1. the reaction Ti(CH3CH(CH2)CH3)(CH3)Cl2* + H* → Ti(CH3)Cl2* + CH3CH(CH3)CH3* on Al-terminated γ-TiAl(110): harmonic transition-state theory on r²SCAN+rVV10//rev-vdW-DF2 (remark: the same calculation in rev-vdW-DF2 missed its lab check on barriers; a much lower path may exist; the slab's lower magnetic state isn't used) lg(k_f/s⁻¹) at 200 °C, site-normalised, unit coverages -1.4, lg(k_f/s⁻¹) at 300 °C, site-normalised, unit coverages 1.3, lg(k_f/s⁻¹) at 400 °C, site-normalised, unit coverages 3.1
2. MoO2(C2H5)Br(a) → MoO2Br(a) + C2H5(a) on the molybdenum (110) surface: harmonic transition-state theory on rev-vdW-DF2 (remark: this method missed its lab check on barriers) decadic logarithm of the forward rate coefficient in s⁻¹ at 200 °C 8.0, decadic logarithm of the forward rate coefficient in s⁻¹ at 300 °C 8.9, decadic logarithm of the forward rate coefficient in s⁻¹ at 400 °C 9.5, log10 of the site-normalized backward rate constant in s⁻¹ at unit coverages, 300 °C 6.5
3. the reaction SiFI2* → SiFI* + I* on Si-terminated PtSi(011) (axes b < a < c): harmonic transition-state theory on rev-vdW-DF2 (remark: this method missed its lab check on barriers; the saddle has no imaginary mode on a rigid slab) decadic logarithm of the forward rate coefficient in s⁻¹ at 200 °C 12.2, decadic logarithm of the forward rate coefficient in s⁻¹ at 300 °C 12.3, decadic logarithm of the forward rate coefficient in s⁻¹ at 400 °C 12.3, log10 of the site-normalized backward rate constant in s⁻¹ at unit coverages, 300 °C 8.1
4. reaction AlH(acac)* → Al(acac)* + H* on Al/Ir-terminated IrAl(110), acac: acetylacetonate: harmonic transition-state theory on RPBE//rev-vdW-DF2 (remark: a bond is so stretched that an adsorbate may be little more than its pieces) decadic logarithm of the forward rate coefficient in s⁻¹ at 200 °C 11.5, decadic logarithm of the forward rate coefficient in s⁻¹ at 300 °C 11.8, decadic logarithm of the forward rate coefficient in s⁻¹ at 400 °C 12.1